| formula | symmetry | system | method | remark | result |
|---|---|---|---|---|---|
| intermetallic Y$_{3}$Ru$_{2}$Ni | No. 123 | - | LDA | - | average DOS within approximately ±0.2 eV of the Fermi level 0.393 states/eV per atom |
| intermetallic Cu$_{4}$Zn$_{3}$Al | No. 139 | - | r2SCAN | - | average DOS within approximately ±0.2 eV of the Fermi level 0.204 states/eV per atom |
| Hf$_{2}$AlN (hafnium aluminum nitride) | No. 71 | - | r2SCAN | - | average DOS within approximately ±0.2 eV of the Fermi level 0.494 states/eV per atom; average v$_{F}$ 4.516 10⁵ m/s |
| intermetallic ScPd$_{2}$CuGa$_{2}$ | No. 164 | - | HSE06 | - | average DOS within approximately ±0.2 eV of the Fermi level 0.338 states/eV per atom |
| Sr2Zn3 | P-3m1 | - | PBEsol | - | average DOS within approximately ±0.2 eV of the Fermi level 0.775 states/eV per atom; polycrystalline shear modulus in the Voigt-Reuss-Hill approximation 15.25 GPa; aggregate Young's modulus Y (VRH) 38.90 GPa; stiffness matrix element C11 75.28 GPa; stiffness matrix element C12 22.12 GPa; stiffness matrix element C13 8.82 GPa |
| intermetallic Cd$_{3}$Cu | No. 25 | fixed Ag$_{3}$Cu cell | PBEsol | - | average DOS within approximately ±0.2 eV of the Fermi level 0.222 states/eV per atom; Drude plasma energy ħω_p averaged over directions 8.689 eV; (ρλ)_avg over directions 9.526 10⁻¹⁶ Ω m² |
| Mo$_{3}$TiC$_{2}$Ge$_{2}$ | No. 156 | fixed Nb$_{3}$TiC$_{2}$Ge$_{2}$ cell | HSE03 | doubtful | average DOS within approximately ±0.2 eV of the Fermi level 0.382 states/eV per atom |
| Sc$_{2}$GaP (scandium gallium phosphide) | No. 63 | (001) in-plane biaxial strain of +1% | r2SCAN | - | average DOS within approximately ±0.2 eV of the Fermi level 0.473 states/eV per atom; total energy per atom referenced to zero strain 1.709 meV/atom; average in-plane stress (σ$_{xx}$ + σ$_{yy}$)/2 (tensile > 0) 1.445 GPa |
| B11 TiAu | - | +1.12% shear, axes [110] and [001] | PBEsol | - | average DOS within approximately ±0.2 eV of the Fermi level 0.523 states/eV per atom; average v$_{F}$ 4.202 10⁵ m/s; total energy per atom referenced to zero strain 0.633 meV/atom; stress in shear 1.110 GPa |
| Ni3Sn | I4/mmm | -3% biaxial strain in the (110) plane | SOGGA | - | average DOS within approximately ±0.2 eV of the Fermi level 0.638 states/eV per atom; average v$_{F}$ 4.135 10⁵ m/s; total energy per atom referenced to zero strain 20.61 meV/atom; average in-plane stress (σ$_{xx}$ + σ$_{yy}$)/2 (tensile > 0) -8.290 GPa |
| TaP$_{2}$ (tantalum phosphide) | No. 71 | - | LDA (VWN) | - | average DOS within approximately ±0.2 eV of the Fermi level 0.134 states/eV per atom |
| Ge$_{4}$C | No. 160 | (0001) in-plane biaxial strain of +1% | HSE06 | - | average DOS within approximately ±0.2 eV of the Fermi level 0.063 states/eV per atom; total energy per atom referenced to zero strain 2.320 meV/atom; average in-plane stress (σ$_{xx}$ + σ$_{yy}$)/2 (tensile > 0) 1.980 GPa |
| intermetallic TaVGa | No. 74 | (100) in-plane biaxial strain of +1% | HSE12s | - | average DOS within approximately ±0.2 eV of the Fermi level 0.513 states/eV per atom; total energy per atom referenced to zero strain 3.705 meV/atom; average in-plane stress (σ$_{xx}$ + σ$_{yy}$)/2 (tensile > 0) 3.876 GPa |
| PtNi$_{2}$Ge$_{3}$ (platinum nickel germanide) | No. 123 | - | LDA | - | average DOS within approximately ±0.2 eV of the Fermi level 0.483 states/eV per atom |
| NiAs-type PtSn | P63/mmc | +0.8% biaxial strain in the (11-20) plane | mBEEF | - | average DOS within approximately ±0.2 eV of the Fermi level 0.341 states/eV per atom; average v$_{F}$ 10.33 10⁵ m/s; total energy per atom referenced to zero strain 0.751 meV/atom; average in-plane stress (σ$_{xx}$ + σ$_{yy}$)/2 (tensile > 0) 1.111 GPa |
| Y2Ir2In | Immm | - | PBEsol+SOC | - | average DOS within approximately ±0.2 eV of the Fermi level 0.697 states/eV per atom |